Calculated properties

| Formula | System | Functional | Remark | Cl-Cl distance at the transition state, a bond that the reaction breaks [angstrom] | Minimum possible magnitude of the TS imaginary frequency [cm⁻¹] |
|---|---|---|---|---|---|
| Si(111), with one Cl on each top Si atom | etch step Cl2(g) → Cl (held as an anion, near the surface but with no covalent bond to it) + Cl (on its neighbour Si and the site's own Si), with the surface's Si-Si (the named bond) parted (the first reaction of Cl2 near the Si-Si back bond of (*Si)2SiCl2; once the site has reacted with 1 Cl2), 1.15 nm² cell | r2SCAN+rVV10 | an adsorbed atom starts beneath the surface; includes the strain of a crowded layer | 2.07 | 104 |